First-principles data

clean monoclinic ZrO2(-111) slab, surface Zr atom (bonded to 6 O, and to S of the adsorbate; 1.3 Å below the adsorbate-free surface's top heavy atom) beside reacted MeSH (split into CH3S (on Zr) and H (on O)), 0.75 nm⁻² coverage by PBEsol ΔSCF on r2SCAN+rVV10 geometries (remark: its lab check passed, but had no case like this; its calibration, in a metal, may not carry over; other products may be lower; less sure for a transition metal in a compound) => Zr 3d5/2 binding energy (referenced to the vacuum level of the adsorbate-free surface, calibrated to one measured line) 186.24 eV
α-cristobalite SiO2(101) surface with 4.9 single silanol groups per nm², Zr atom (bonded to 4 O, and to O of the surface) of intact adsorbed Zr(OEt)4, 0.61 nm⁻² coverage by HSE06 ΔSCF on r2SCAN+rVV10 geometries (remark: its lab check passed, but had no case like this; its calibration, in a metal, may not carry over; less sure for a transition metal in a compound) => Zr 3d5/2 binding energy (referenced to the vacuum level of the adsorbate-free surface, calibrated to one measured line) 187.06 eV